First-principles data

At the ωB97X-D3(BJ) level, the oxidative addition reaction Ni(PF$_3$)$_3$ + CH$_3$CH$_2$I → Ni(C$_2$H$_5$)I(PF$_3$)$_3$ in the gas phase (remark: the path may end in a higher isomer of the product) shows a Hirshfeld charge of the nickel atom in the product of -0.15 e.